DFT results

amorphous InGaZnO4 (cooled at 3 K/ps), O atom (bonded to 2 In, 1 Ga and 1 Zn; 3.64 Å from the defect) at an O vacancy holding two H (charge +2; as one H on metal and a hydroxyl; the missing O was bonded to 1 In, 1 Ga and 1 Zn; nearest metals In at 2.0 Å, Ga at 2.0 Å, Zn at 2.5 Å, Zn at 2.9 Å and Ga at 2.9 Å)
functional: LAK on r2SCAN geometries
remark: such values missed their lab check; a learned potential made the glass; the sign means little, as η is near 1
quadrupole coupling C_Q of ¹⁷O: -2.02 MHz